Computed values

Task: estimate the r2SCAN result for a V_O–H pair near the SiO₂/GaN heterointerface on the polar faces (1.2 Å inside the a-SiO₂ layer, measured from interface 1 with the Ga-face (0001) of GaN) (remark: one site in one model; shallow levels aren't counted; the passivant doesn't stay bonded at the defect; includes a wider rearrangement of the stack).
Answer: most stable defect charge state with the Fermi energy at the valence-band maximum of GaN 3 e and q (E_F at GaN CBM) -1 e